First-principles data

formula; symmetry; system; theory; result
Y8GaSb3Te4; R-3m; -; r2SCAN; N(E) within ~0.4 eV of EF 0.284 states/eV per atom
Zr2GaC; R-3m; -; HSE06; N(E) within ~0.4 eV of EF 0.263 states/eV per atom
Nb7Mo; P4/mmm; point defect Mo_Nb⁰ (site 1 of 4), calculated in a cell of 32 atoms; r2SCAN; N(E) within ~0.4 eV of EF 1.204 states/eV per atom
Mg2RuH6; Fm-3m; -; HSE06; formation energy per atom -0.44 eV per atom